Computed values

With rev-vdW-DF2, we obtain for *CH2CCH2 + *O → *CH2CCH + *OH on Mo(321) a C-H distance in the transition state (breaking bond) of 1.44 Å, a H-O distance in the transition state (forming bond) of 1.29 Å, a magnitude of the transition state's imaginary frequency (rigid slab) of 1546 cm-1, a net Bader charge on the adsorbate in the transition state of -2.24 e and a zero-point correction to the forward barrier of -0.12 eV.